Simulation summary

| formula | symmetry | system | functional | remark | result |
|---|---|---|---|---|---|
| CrNi6Sb | P4/mmm | Fe substituting for Ni (next to 2 Cr, 8 Ni and 2 Sb), 1 in 24 | r²SCAN | - | unit-cell edge length a 3.645 Å; c-axis lattice parameter 7.217 Å; doped-site bond distance d$_{avg}$, averaged over the 12 nearest neighbours 2.581 Å; relative change in mean atomic volume 1.810 % |
| Au9Ag2Sn | P4/mmm | neutral Sn-on-Au antisite (site 3 of 4), 24-atom cell | r²SCAN+SOC | - | near-Fermi-level density of states (DOS, window half-width ≈ 0.4 eV) 0.298 states/eV per atom |
| monoclinic K2Na3AuO4 | C2/m, monoclinic | Rb on the K site, 1-in-6 replacement | r²SCAN0 | - | computed largest gap near E$_F$ 4.282 eV; computed gap between the highest occupied and lowest unoccupied levels 4.282 eV |
| Cd$_3$MgSeSTe$_2$ | Cm, no. 8 | - | r²SCAN | - | mean S–neighbor distance (4 nearest neighbors) 2.546 Å; mean Se–neighbor distance (4 nearest neighbors) 2.645 Å |
| Au$_{14}$MnMg | P4/mmm, no. 123 | neutral antisite Mg on the Au sublattice (Mg$_{\mathrm{Au}}$) (site 2 of 5), 32-atom supercell, referenced to the pure elements | GGA-PBEsol | - | defect formation enthalpy ΔH$_f$ -1.53 eV |
| Ti$_2$CAs | R-3m, no. 166 | Mn at the Ti position (Mn$_{\mathrm{Ti}}$), 1 out of 14 | PBEsol+DMFT | - | maximum PM-phase persistent d-shell moment 0.658 μ_B; largest unscreened (instantaneous) d-shell local moment 2.090 μ_B |
| Ni$_2$Ta$_5$Ti | P-4m2, no. 115 | - | AM05 | - | computed electronic band gap 0.00 eV |
| Pt2NiAgAl6 | P3m1 | (11-20) surface, 6.3 Å film | HSE | - | computed electronic band gap 0.00 eV |
| (11-20)-oriented SnGe$_4$SSe$_4$ surface | R3m, no. 160 | t$_{film}$ = 3.9 Å | HSE | - | mean nearest-neighbour (NN) spacing 2.537 Å; slab thickness between the outermost nuclei 2.182 Å; separation of the closest pair of atoms 2.514 Å |
| SnSrK$_2$Br$_6$ | R3, no. 146 | neutral vacant Br site (Va$_{\mathrm{Br}}$) (site 1 of 2), supercell of 30 atoms | GGA-PBEsol | - | total spin magnetic moment of the cell 1 μ_B; highest spin moment of any atom 0.326 μ_B |
| (0001)-oriented RhRu surface | P-3m1, no. 164 | t$_{film}$ = 17.1 Å | HISS | doubtful: it includes the strain energy of another functional's geometry | surface energy γ 2.08 J m⁻² |
| (10-10)-oriented Zn$_3$Au$_2$PdZr$_3$ surface | P-62m, no. 189 | t$_{film}$ = 19.3 Å | vdW-DF3-opt1 | - | computed electronic band gap 0.00 eV |
| PtRh$_2$ | P-3m1, no. 164 | - | r²SCAN | - | unit-cell edge length a 2.723 Å; c-axis lattice parameter 6.663 Å |
| La2AlSi | Pmc21 | - | r²SCAN | - | volume 27.6 A^3/atom |
| ZrTe2 | C2/m | (110) surface, 10.7 Å film | HSE | doubtful | near-Fermi-level density of states (DOS, window half-width ≈ 0.2 eV) 0.260 states/eV per atom |
| InAu$_2$Sr | R-3m, no. 166 | Sn at the In position (Sn$_{\mathrm{In}}$), 1 out of 8 | WC | - | near-Fermi-level density of states (DOS, window half-width ≈ 0.4 eV) 0.456 states/eV per atom |